First-principles data

formula; case; functional; remark; result
the reaction Al(iPr-amd)I* → AlI* + iPr-amd* on Al-terminated θ-CuAl2(001); iPr-amd: N,N'-diisopropylacetamidinate; harmonic transition-state theory on RPBE//rev-vdW-DF2; -; "log10(k1/s⁻¹), forward step, T = 200 °C 10.3; log10(k1/s⁻¹), forward step, T = 300 °C 10.9; log10(k1/s⁻¹), forward step, T = 400 °C 11.3; log10 of the reverse rate constant in s⁻¹ at 300 °C, per site at unit coverages 6.0"
gaseous Ni(CO)4; name: tetracarbonylnickel; ωB97X-D3(BJ); -; ZPVE 0.867 eV
polar orthorhombic (Pca21) HfO2 with Mg on 3.12% of the cation sites and compensating vacancies on 1.56% of the O sites; clamped to the polar phase's (001) plane at +3% biaxial strain, in its own lowest orientation, one quasi-random Hf31MgO63 cell; DFT (PBEsol); not checked against measurements; "short lattice constant of the pseudocubic cell 4.931 angstrom; intermediate edge length of the pseudocubic cell 5.166 angstrom; length of the longest pseudocubic cell edge 5.377 angstrom"
adsorbate-free W(110); "Ti atom (in C6H18N3Ti; bonded to 3 N, and to 2 W of the surface) of the adsorbed product of the step Ti(NMe2)4 → Ti(NMe2)3* + NMe2*, surface coverage 0.88 nm⁻²"; r²SCAN+rVV10; the product may have lower forms; "shortest Ti–N bond length 1.92 angstrom; length of the longest titanium–nitrogen bond 2.13 angstrom; smallest r(Ti–W) to a substrate atom 2.55 angstrom; max. Ti-W bond length (adsorbate-substrate) 3.26 angstrom; height above the topmost non-hydrogen atom of the adsorbate-free surface 2.3 angstrom"
gas-phase dissociation norbornadiene⁺ → C7H7⁺ (SMILES C1=CC2C=C[C]1C2) + H; parent molecule: bicyclo[2.2.1]hepta-2,5-diene; ωB97M-V//ωB97X-D3(BJ); not checked against measurements; D(0 K) 3.68 eV
r-TiO2 (rutile phase); (100) film clamped to the lattice of IrO2, space group Pnn2; DFT (PBEsol); not checked against measurements; "energy of the strained cell relative to the stress-free cell 126.6 meV per formula unit; average in-plane stress (tensile positive) 6.4 GPa; film in-plane strain set through the basal cell parameter (positive in tension) -2.63 %; in-plane lattice-mismatch strain via c (negative if compressive) 7.32 %"
aqueous-phase scission of the indium–antimony bond in InCl2(H2O)-SbH2 (a molecular model for InSb) by H3PO4; microsolvated by 3 extra waters, 1 mol/L etchant, metal binds the entering ligand first; PBE0-D3(BJ)/SMD//B3LYP-D4; "this method missed its lab check; the change with temperature is unreliable; the metal has fewer neighbors than in many solids, so may react far more easily than its film; the metal may hold too few waters; ωB97M-V's barriers on metals are below measured ones"; "log10 of the per-bond transition state theory rate in s⁻¹ at 80 °C in 1 M etchant -2.1; log10 of the per-bond transition state theory rate in s⁻¹ at 160 °C in 1 M etchant -0.7"
OH/H-terminated Si(100)-(2×1), one OH and one H per dimer, with the OH groups all on one side of the row; etch step (*Si)2(*SiH)Si(OH) + HF(g) → (*Si)2SiF(OH) + *SiH2 (HF breaking the Si-Si dimer bond), cell area 1.18 nm²; transition-state theory on rev-vdW-DF2//r²SCAN+rVV10; "r2SCAN+rVV10 missed its lab check on barriers; a higher saddle may lie on the way; a lower path may exist"; "log10 of the reaction rate per free site (s⁻¹) from the gas at 1 Torr and 250 °C -6.4; log10 of the reaction rate per free site (s⁻¹) from the gas at 1 Torr and 600 °C -2.6; log10 of the kinetic constant in s⁻¹ for the adsorbed molecule passing over the barrier at 25 °C -14.3; log10 of the kinetic constant in s⁻¹ for the adsorbed molecule passing over the barrier at 250 °C -2.5; log10 of the kinetic constant in s⁻¹ for the adsorbed molecule passing over the barrier at 600 °C 3.9"